Relaxed structures from a DFT study of interstitial Be at the As core of the 90° Shockley partial in GaAs (F-43m)

They can include metastable forms and reference structures, such as a clean host or a free molecule. Learned potentials proposed many of the starting structures, and made any amorphous part.

The defect in the dipole's cell (As288BeGa288), relaxed in r2SCAN:
577
Lattice="19.6274 -19.6999 0.0151 21.968 19.6999 -0.0305 0 0 16.0337" pbc="T T T"
As 22.622 -13.533 0.005
Ga 18.001 -12.705 0.008
As 10.982 -10.264 0.019
As 17.969 -10.246 0.007
Ga 20.291 -9.429 0.007
As 20.327 -6.971 0.009
As 27.195 -6.986 0.003
Ga 29.498 -6.206 0.018
Ga 8.598 -6.116 0.012
Ga 15.705 -6.14 0.002
Ga 22.645 -6.146 0.008
As 29.539 -3.754 0.011
As 8.509 -3.659 0.013
As 15.834 -3.684 -0.001
As 22.769 -3.686 0.012
Ga 3.823 -2.86 0.003
Ga 18.194 -2.867 0.01
Ga 25.091 -2.858 0.008
As 18.536 -0.424 0.015
Ga 1.141 0.426 0
Ga 20.861 0.421 0.012
As 35.438 2.837 -0.01
As 21.13 2.871 0.004
As 14.351 3.002 -0.007
Ga 30.578 3.639 0.04
Ga 23.457 3.71 0.002
Ga 16.632 3.751 0.003
As 30.591 6.119 0.006
As 16.704 6.185 0.001
As 23.572 6.166 -0.001
Ga 32.937 6.942 -0.003
Ga 18.996 6.991 -0.007
Ga 25.899 6.985 -0.001
As 12.126 9.422 -0.01
As 19.022 9.436 -0.014
As 25.942 9.445 -0.008
Ga 14.434 10.181 0
Ga 21.318 10.265 -0.015
Ga 28.267 10.271 -0.004
As 14.418 12.611 0.016
As 28.247 12.733 -0.016
Ga 23.589 13.548 -0.023
Ga 31.852 -3.07 0.128
As 3.473 -0.409 0.065
Ga 7.913 0.403 0.053
Ga 13.879 0.62 0.273
As 32.375 -0.676 0.498
Ga 11.638 0.613 1.307
As 34.583 -0.632 1.699
Ga 12.179 -6.052 1.941
As 12.242 -3.57 1.851
Ga 35.1 -3.053 1.94
Ga 39.35 0.467 1.907
As 10.962 2.934 1.896
Ga 8.701 7.021 1.947
As 16.985 -16.801 2.003
Ga 19.297 -15.973 2.01
As 19.172 -13.524 2.01
As 26.044 -13.497 1.988
Ga 14.463 -12.751 2.011
Ga 21.48 -12.704 2.009
As 14.463 -10.268 2.007
As 21.443 -10.25 2.009
As 28.3 -10.247 1.992
Ga 30.605 -9.489 2.007
Ga 9.815 -9.393 2.023
Ga 16.799 -9.434 2.013
Ga 23.746 -9.419 2.01
As 30.594 -7.059 2.021
As 16.843 -6.965 2.02
As 23.776 -6.968 2.012
As 9.83 -6.901 2.011
Ga 26.081 -6.152 2.008
Ga 19.182 -6.149 2.016
As 5.031 -3.664 2.018
As 19.315 -3.689 2.025
As 26.183 -3.696 2.016
Ga 21.657 -2.853 2.019
Ga 28.491 -2.901 2.025
Ga 14.683 -2.81 1.981
As 21.996 -0.406 2.012
As 28.761 -0.442 2.005
Ga 17.491 0.411 2.036
Ga 24.368 0.428 1.988
As 4.239 2.878 1.995
As 17.707 2.868 2.006
As 24.622 2.88 1.996
Ga 34.127 3.525 1.991
Ga 20.008 3.701 2.008
Ga 26.983 3.681 1.996
Ga 6.493 3.762 1.959
Ga 13.204 3.823 1.97
As 34.1 6.042 2.003
As 13.264 6.241 2
As 20.12 6.156 1.999
As 27.075 6.151 1.995
Ga 15.57 6.982 2.006
Ga 22.427 6.99 2.001
Ga 29.418 6.964 2.013
As 15.581 9.416 2.012
As 22.469 9.448 1.993
As 29.454 9.446 1.998
Ga 17.872 10.229 1.99
Ga 24.782 10.278 1.994
As 17.844 12.675 1.973
As 24.763 12.738 1.985
Ga 20.128 13.512 1.977
Ga 27.082 13.575 1.992
As 20.033 15.968 1.954
Ga 22.307 16.817 1.962
As 22.009 19.279 1.961
Ga 32.906 -6.364 2.056
As 32.883 -3.957 2.117
Ga 7.352 -2.789 2.058
As 15.202 -0.4 2.061
Ga 4.663 0.431 2.059
As 31.669 2.786 2.087
As 7.042 -0.334 2.198
Ga 31.032 0.394 2.2
As 11.752 -0.362 3.634
Be 33.986 -0.292 3.831
Ga 11.193 -2.751 3.911
As 38.361 -0.469 3.922
Ga 9.855 3.809 3.924
As 9.844 6.241 3.941
As 20.446 -16.815 4.014
Ga 22.74 -15.983 4.018
As 15.674 -13.534 4.015
As 22.625 -13.531 4.013
Ga 18.004 -12.711 4.016
Ga 24.917 -12.701 4.008
As 10.977 -10.272 4.021
As 17.972 -10.255 4.013
As 24.877 -10.251 4.011
Ga 13.298 -9.394 4.003
Ga 20.294 -9.432 4.014
Ga 27.173 -9.439 4.002
As 20.335 -6.976 4.015
As 27.181 -6.997 4.015
As 13.322 -6.905 3.981
Ga 29.481 -6.231 4.026
Ga 15.678 -6.112 4.021
Ga 22.651 -6.14 4.016
Ga 8.675 -6.002 4.021
As 29.512 -3.792 4.04
As 36.266 -3.789 3.956
As 22.783 -3.685 4.019
As 15.776 -3.646 4.031
As 8.703 -3.494 4.026
Ga 3.796 -2.873 4.011
Ga 18.158 -2.851 4.021
Ga 25.104 -2.851 4.028
As 3.463 -0.416 4.012
As 25.427 -0.403 4.034
Ga 1.153 0.433 3.986
Ga 14.049 0.397 4.048
Ga 20.857 0.422 4.028
As 35.435 2.816 4.02
As 14.277 2.871 3.957
As 21.141 2.874 4.006
As 28.113 2.874 4.033
As 7.572 3.004 3.988
Ga 16.572 3.682 4.002
Ga 23.471 3.709 4.004
Ga 37.773 3.719 3.985
As 16.677 6.136 4.008
As 30.571 6.127 4.037
As 23.585 6.17 3.999
Ga 32.922 6.932 4.001
Ga 12.134 7.024 4.001
Ga 18.975 6.96 4.003
Ga 25.914 6.997 3.998
As 19.01 9.413 3.996
As 12.129 9.451 4.005
As 25.964 9.466 3.994
Ga 14.442 10.193 4.026
Ga 21.307 10.249 3.997
Ga 28.295 10.308 3.999
As 14.43 12.62 4.05
As 21.278 12.705 3.988
As 28.306 12.791 3.99
Ga 16.702 13.462 3.978
Ga 23.578 13.534 3.987
As 23.468 15.989 3.975
Ga 18.896 16.749 3.971
Ga 31.796 -3.063 4.106
As 18.511 -0.407 4.077
Ga 27.768 0.435 4.066
Ga 30.5 3.655 4.082
As 31.936 -0.628 4.192
Ga 36.23 0.505 4.329
Ga 8.077 0.616 4.285
Ga 10.313 0.605 5.328
As 34.792 -0.572 5.933
As 10.937 2.929 5.905
As 16.978 -16.827 6.02
Ga 19.29 -15.985 6.022
As 19.167 -13.532 6.022
As 26.046 -13.493 6.025
Ga 14.46 -12.745 6.018
Ga 21.478 -12.709 6.02
As 14.462 -10.266 6.002
As 21.441 -10.252 6.019
As 28.312 -10.244 6.002
Ga 30.613 -9.462 6.021
Ga 9.811 -9.397 6.023
Ga 16.799 -9.44 6.014
Ga 23.745 -9.417 6.012
As 16.846 -6.977 6.009
As 23.778 -6.963 6.02
As 30.613 -7.029 6.029
As 9.827 -6.905 6.023
Ga 19.181 -6.157 6.015
Ga 12.174 -6.056 6.004
Ga 26.086 -6.144 6.021
As 5.007 -3.695 6.008
As 19.311 -3.702 6.012
As 26.197 -3.687 6.037
As 12.228 -3.568 6.003
Ga 35.186 -2.99 5.975
Ga 21.647 -2.864 6.015
Ga 7.314 -2.81 6.009
As 21.963 -0.415 6.021
Ga 24.276 0.443 6.01
Ga 39.377 0.425 5.992
As 4.237 2.885 6.011
As 17.686 2.862 6.012
As 24.594 2.89 6.018
Ga 34.124 3.567 6.031
Ga 13.227 3.717 5.97
Ga 20.002 3.687 6.007
Ga 26.943 3.721 6.028
Ga 6.501 3.766 6.017
As 20.117 6.146 6.007
As 34.096 6.068 6.002
As 13.253 6.167 5.988
As 27.057 6.178 6.015
Ga 8.71 7.016 5.962
Ga 15.552 6.957 6.013
Ga 22.427 6.977 6.005
Ga 29.402 6.982 6.033
As 15.575 9.398 6.027
As 22.467 9.435 6
As 29.447 9.457 6.012
Ga 17.868 10.22 6
Ga 24.78 10.262 5.999
As 17.844 12.668 5.989
As 24.754 12.72 5.99
Ga 20.128 13.512 5.997
Ga 27.069 13.551 5.989
As 20.033 15.97 5.994
Ga 22.313 16.818 5.987
As 22.065 19.285 5.99
Ga 32.912 -6.268 6.063
As 32.922 -3.839 6.108
Ga 28.507 -2.869 6.053
Ga 14.639 -2.783 6.057
As 6.761 -0.399 6.09
As 28.88 -0.426 6.102
Ga 4.485 0.423 6.051
Ga 17.315 0.417 6.075
As 31.695 2.796 6.1
As 14.923 -0.333 6.198
Ga 31.292 0.36 6.318
As 10.202 -0.386 7.636
Ga 10.819 -2.774 7.91
Ga 35.939 0.43 7.884
Ga 9.871 3.778 7.925
As 20.441 -16.82 8.03
Ga 22.731 -15.986 8.027
As 15.668 -13.534 8.021
As 22.626 -13.531 8.024
Ga 17.994 -12.708 8.024
Ga 24.908 -12.669 8.016
As 10.971 -10.268 8.029
As 17.964 -10.251 8.023
As 24.879 -10.227 8.017
Ga 13.303 -9.426 8.009
Ga 20.286 -9.432 8.022
Ga 27.182 -9.427 8.005
As 13.35 -6.951 7.986
As 20.32 -6.976 8.025
As 27.201 -6.981 8.02
Ga 29.505 -6.205 8.034
Ga 8.597 -6.115 8.028
Ga 15.699 -6.145 8.016
Ga 22.636 -6.148 8.023
As 29.568 -3.756 8.049
As 36.257 -3.815 7.997
As 8.508 -3.658 8.03
As 15.827 -3.688 8.012
As 22.751 -3.692 8.027
Ga 3.826 -2.863 8.028
Ga 18.186 -2.872 8.02
Ga 25.065 -2.855 8.023
As 18.521 -0.427 8.02
As 25.34 -0.403 8.024
As 38.234 -0.44 7.96
Ga 20.838 0.423 8.011
Ga 27.655 0.441 7.997
As 35.42 2.833 8.003
As 7.628 2.884 7.998
As 21.126 2.872 8.019
As 28.087 2.872 8.034
As 14.353 3.001 8.007
Ga 16.635 3.748 8.016
Ga 23.453 3.711 8.023
Ga 37.746 3.714 7.991
As 30.562 6.12 8.044
As 9.839 6.212 7.96
As 16.707 6.182 8.017
As 23.571 6.167 8.017
Ga 32.91 6.938 8.007
Ga 12.136 6.988 7.989
Ga 18.999 6.99 8.011
Ga 25.897 6.989 8.024
As 12.131 9.42 7.996
As 19.023 9.437 8.009
As 25.94 9.448 8.012
Ga 14.429 10.206 8.027
Ga 21.321 10.26 8.006
Ga 28.266 10.268 8.019
As 21.29 12.713 8.002
As 28.247 12.731 8.003
Ga 16.697 13.447 7.997
Ga 23.591 13.542 7.998
As 23.491 15.997 7.992
Ga 18.866 16.791 7.992
As 3.486 -0.41 8.101
Ga 1.162 0.427 8.061
Ga 7.913 0.403 8.072
Ga 30.486 3.642 8.087
As 14.408 12.645 8.056
Ga 31.871 -3.024 8.161
Ga 13.884 0.619 8.286
As 32.288 -0.621 8.528
Ga 11.642 0.612 9.322
As 34.644 -0.581 9.68
As 12.241 -3.57 9.867
As 10.965 2.934 9.912
As 16.974 -16.816 10.016
Ga 19.282 -15.98 10.027
As 19.165 -13.53 10.025
As 26.045 -13.498 10.004
Ga 14.455 -12.751 10.028
Ga 21.473 -12.71 10.024
As 14.458 -10.269 10.021
As 21.436 -10.256 10.023
As 28.306 -10.249 10.005
Ga 30.617 -9.503 10.015
Ga 9.811 -9.394 10.038
Ga 16.794 -9.436 10.029
Ga 23.739 -9.427 10.024
As 30.61 -7.077 10.021
As 16.835 -6.969 10.035
As 23.765 -6.976 10.025
As 9.829 -6.901 10.027
Ga 19.172 -6.154 10.031
Ga 26.07 -6.166 10.021
Ga 12.178 -6.053 9.956
As 5.035 -3.665 10.04
As 19.295 -3.695 10.04
As 26.156 -3.712 10.022
Ga 35.092 -2.992 9.971
Ga 21.629 -2.858 10.031
Ga 28.457 -2.915 10.032
Ga 14.683 -2.812 9.997
As 28.692 -0.456 9.99
As 21.906 -0.407 10.04
Ga 24.232 0.443 10.023
Ga 39.291 0.435 9.977
As 4.242 2.877 10.016
As 17.707 2.864 10.022
As 24.594 2.886 10.033
Ga 34.11 3.557 10.016
Ga 20.007 3.698 10.027
Ga 26.958 3.703 10.05
Ga 6.495 3.761 9.977
Ga 13.207 3.822 9.985
As 34.084 6.062 10.001
As 13.265 6.241 10.015
As 20.121 6.153 10.018
As 27.062 6.165 10.033
Ga 8.703 7.019 9.961
Ga 15.571 6.98 10.02
Ga 22.427 6.989 10.022
As 15.582 9.415 10.025
As 22.47 9.447 10.015
As 29.453 9.443 10.026
Ga 17.872 10.233 10.016
Ga 24.783 10.278 10.016
As 17.841 12.679 10.011
As 24.765 12.738 10.007
Ga 20.123 13.52 10.001
Ga 27.083 13.575 10.012
As 20.024 15.975 9.991
Ga 22.3 16.818 9.99
As 21.976 19.275 9.994
Ga 32.896 -6.296 10.1
Ga 7.356 -2.789 10.078
As 15.203 -0.401 10.078
Ga 4.669 0.43 10.089
Ga 17.491 0.408 10.052
As 31.663 2.751 10.101
Ga 29.412 6.96 10.056
As 32.856 -3.865 10.192
As 7.047 -0.335 10.222
Ga 30.978 0.356 10.35
As 11.756 -0.362 11.651
Ga 35.714 0.405 11.836
Ga 11.196 -2.751 11.929
As 38.099 -0.429 11.911
Ga 9.857 3.808 11.941
As 20.436 -16.82 12.029
Ga 22.73 -15.989 12.034
As 15.67 -13.544 12.024
As 22.615 -13.54 12.029
Ga 17.994 -12.717 12.027
Ga 24.908 -12.716 12.023
As 10.976 -10.267 12.036
As 17.967 -10.259 12.028
As 24.862 -10.271 12.025
Ga 27.158 -9.473 12.015
Ga 13.299 -9.391 12.017
Ga 20.287 -9.439 12.028
As 20.324 -6.983 12.029
As 27.154 -7.04 12.024
As 13.321 -6.902 11.997
Ga 29.463 -6.33 12.022
Ga 22.637 -6.151 12.028
Ga 15.678 -6.112 12.038
Ga 8.678 -6.004 12.039
As 29.449 -3.916 12.012
As 22.753 -3.696 12.029
As 36.232 -3.749 11.997
As 15.773 -3.646 12.05
As 8.708 -3.496 12.044
Ga 3.795 -2.87 12.03
Ga 18.153 -2.852 12.043
Ga 25.064 -2.868 12.024
As 3.447 -0.416 12.032
As 25.32 -0.415 12.025
Ga 1.126 0.426 12.012
Ga 27.626 0.402 11.977
As 35.406 2.847 11.989
As 14.277 2.871 11.975
As 21.131 2.874 12.033
As 7.574 3.003 12.005
Ga 16.573 3.677 12.019
Ga 23.457 3.716 12.034
Ga 37.741 3.699 11.981
As 16.677 6.131 12.021
As 9.844 6.239 11.958
As 23.581 6.175 12.026
Ga 32.926 6.94 12.014
Ga 12.135 7.02 12.018
Ga 18.975 6.957 12.021
Ga 25.907 7.008 12.029
As 12.128 9.447 12.023
As 19.011 9.41 12.015
As 25.963 9.473 12.019
Ga 14.44 10.189 12.035
Ga 21.306 10.251 12.016
Ga 28.295 10.313 12.02
As 21.277 12.708 12.007
As 28.309 12.793 12.01
Ga 16.685 13.494 12.006
Ga 23.576 13.537 12.006
As 23.467 15.992 11.996
Ga 18.855 16.819 11.976
As 18.491 -0.408 12.109
Ga 14.053 0.396 12.067
Ga 20.826 0.424 12.071
As 28.123 2.833 12.051
Ga 30.55 3.6 12.111
As 30.583 6.092 12.07
As 14.427 12.617 12.059
Ga 31.666 -3.05 12.195
Ga 8.084 0.616 12.303
As 31.144 -0.645 12.683
Ga 10.317 0.605 13.346
As 28.878 -0.611 13.811
As 34.818 -0.468 13.904
Ga 39.237 0.421 13.948
As 10.938 2.93 13.923
As 16.952 -16.823 14.022
Ga 19.269 -15.993 14.031
As 19.157 -13.538 14.035
As 26.042 -13.497 14.041
Ga 14.501 -12.702 14.027
Ga 21.467 -12.719 14.035
As 21.429 -10.264 14.035
As 28.306 -10.254 14.019
As 14.482 -10.236 14.019
Ga 30.608 -9.479 14.043
Ga 9.816 -9.4 14.043
Ga 16.814 -9.423 14.03
Ga 23.731 -9.437 14.028
As 16.853 -6.965 14.027
As 23.755 -6.988 14.033
As 30.601 -7.05 14.05
As 9.83 -6.907 14.042
Ga 19.187 -6.151 14.034
Ga 26.06 -6.193 14.03
Ga 12.176 -6.055 14.023
As 5.01 -3.693 14.023
As 19.315 -3.697 14.033
As 26.126 -3.746 14.033
As 12.23 -3.568 14.022
Ga 28.426 -3.014 14
Ga 21.65 -2.862 14.038
Ga 35.079 -2.937 13.99
Ga 7.317 -2.809 14.025
Ga 24.282 0.444 14.042
As 4.234 2.883 14.025
As 17.682 2.862 14.034
As 24.604 2.889 14.036
Ga 13.227 3.718 13.989
Ga 19.996 3.687 14.032
Ga 26.96 3.708 14.025
Ga 34.215 3.684 14.026
Ga 6.499 3.763 14.033
As 20.114 6.145 14.027
As 34.149 6.147 14.017
As 13.251 6.168 14.008
As 27.065 6.169 14.031
Ga 15.553 6.95 14.024
Ga 8.707 7.008 13.979
Ga 22.421 6.981 14.026
Ga 29.411 6.979 14.044
As 15.578 9.388 14.032
As 22.466 9.438 14.018
As 29.452 9.455 14.027
Ga 17.866 10.223 14.013
Ga 24.778 10.267 14.019
As 17.841 12.673 13.998
As 24.755 12.724 14.008
Ga 20.119 13.531 14.004
Ga 27.07 13.555 14.005
As 20.013 15.991 13.986
Ga 22.295 16.832 13.994
As 21.972 19.29 13.982
Ga 32.903 -6.304 14.068
As 32.873 -3.874 14.114
Ga 14.64 -2.783 14.078
As 6.763 -0.398 14.103
As 21.968 -0.414 14.052
Ga 4.487 0.422 14.06
Ga 17.311 0.418 14.107
As 31.894 2.814 14.122
As 14.92 -0.332 14.223
Ga 32.565 0.425 14.329
As 10.202 -0.386 15.652
Ga 10.819 -2.774 15.928
Ga 35.911 0.415 15.91
Ga 9.869 3.777 15.943
As 20.433 -16.82 16.036
Ga 22.726 -15.988 16.04
As 15.676 -13.527 16.038
Ga 24.905 -12.672 16.033
As 24.875 -10.23 16.034
Ga 13.312 -9.419 16.029
Ga 27.178 -9.431 16.023
As 13.356 -6.946 16.006
As 36.241 -3.795 15.969
As 25.491 -0.413 15.976
As 38.206 -0.439 15.992
Ga 27.872 0.432 15.96
As 7.627 2.884 16.014
As 28.173 2.871 16.004
Ga 37.756 3.72 16.009
As 9.836 6.212 15.98
Ga 12.132 6.989 16.01
As 21.288 12.719 16.006
Ga 16.691 13.457 15.998
As 23.487 16.004 15.994
Ga 18.858 16.794 15.995
